First-principles data

* In₃Sn (space group Pmmn, No. 59): GGA-PBE average DOS within approximately ±0.2 eV of the Fermi level 0.512 states/eV per atom
* Bi2RuFeO6 (space group R3), -2% biaxial strain in the (0001) plane: GGA-PBE (remark: doubtful: the average over energy may be far from the value at the Fermi level itself, and can even change the other way) average DOS within approximately ±0.2 eV of the Fermi level 0.625 states/eV per atom
* Ru2NbCN2 (space group Pm): rVV10 average DOS within approximately ±0.2 eV of the Fermi level 0.746 states/eV per atom
* ordered NiGe₀.₂₅Si₀.₇₅ (space group R3, No. 146): GGA-PBEsol average DOS within approximately ±0.2 eV of the Fermi level 0.357 states/eV per atom
* hexagonal Ag2O (space group P-3m1): RPBE average DOS within approximately ±0.2 eV of the Fermi level 0.697 states/eV per atom, avg. Fermi velocity vF 3.089 10⁵ m/s
* SiC (silicon carbide) (space group P3m1, No. 156), pressurized to 0.5 GPa: GGA-PBE average DOS within approximately ±0.2 eV of the Fermi level 0.179 states/eV per atom
* Co₃Cu₂ (space group C2/m, No. 12), (100) biaxial strain, ε∥ = +1.6%, ε⊥ = 0: GGA-PBE average DOS within approximately ±0.2 eV of the Fermi level 1.008 states/eV per atom, spin polarization near the Fermi level -68.71 %, highest spin moment of any atom 1.640 Bohr magnetons
* CaMn₂Sb₂ (space group P3̄m1, No. 164), biaxial ε∥ = -2.4%, (0001) plane: GGA-PBE (remark: doubtful) average DOS within approximately ±0.2 eV of the Fermi level 0.364 states/eV per atom